Compound; Space group; Case; Theory; Remark; Result
Zr4Ti7VMo4; I4mm; close pair; MACE-MPA-0 (machine-learned potential); doubtful; interaction energy of the pair (negative for attraction) 0.001 eV
SnSbAs2; R3m; Pb_Sb, 1 of 7 replaced; r²SCAN+rVV10; -; substitution energy -0.18 eV
AlIrF6; R-3; V_F[0], 32-atom supercell; DFT-HSE06; -; "mean outward shift of the defect site's first shell of neighbours 0.049 Å; largest shift of a host atom 0.261 Å"
CdPb2I6; P-31m; sheet, 2-layer slab; r²SCAN+rVV10; -; electron affinity 3.71 eV
CuRuCaSi2; -; (100) film, approximately 8 Å thick, with Sr on the outermost Ca sites; MGGAC; -; density of states within about 0.2 eV of the Fermi level 0.531 states/eV per atom
CdHgS2; P4/mmm; -; mTASK; -; density of states within about 0.4 eV of the Fermi level 0.190 states/eV per atom
ZnCdMg2S4(0 1 0); Cm; thickness t = 9.9 Å; DFT-PBEsol; -; surface energy 0.50 J/m2
Ta3CSe3; -; V_C[0] in a sheet, 28-atom cell, μi = μi(pure element); DFT-r2SCAN; -; defect formation energy 2.31 eV
HgCd7Se7Te; P3m1; -; DFT-PBEsol; -; bulk modulus 50 GPa
MgSr8Ba2(0 0 1); C2/m; thickness t = 8.7 Å; HSE12s; -; work function 2.67 eV
Al8La3Sr; Cm; V_La[0] (next to 12 Al, 1 La and 3 Sr), 36-atom supercell; DFT-HSE06; -; density of states within about 0.4 eV of the Fermi level 0.455 states/eV per atom
CdIn2O4; I41/amd; Se substituting for In, 1 in 8; DFT-PBEsol; -; "calculated widest gap near the Fermi level 0.876 eV; calculated gap between filled and empty levels 0.000 eV"
Mo3Re2S10; Cm; neutral Mo vacancy (site 1 of 3), 30-atom cell; rev-vdW-DF2; doubtful: the average over energy may be far from the value at the Fermi level itself, and can even change the other way; density of states within about 0.4 eV of the Fermi level 0.288 states/eV per atom
Al8CuCoRu6; P4/mmm; Au_Co, 1 of 4 replaced; DFT-HSE06; -; density of states within about 0.4 eV of the Fermi level 0.312 states/eV per atom
Sn8CdMgTe10; P4/m; -; revTPSS; doubtful: it includes the strain energy of another functional's geometry; energy of formation -0.37 eV/atom
AlMg2Ca3; P2/m; V_Mg[0] (next to 8 Ca and 6 Mg), 48-atom supercell; DFT-r2SCAN; doubtful: the result may have an error that comes from the set-up or the analysis; mean outward shift of the defect site's first shell of neighbours 0.034 Å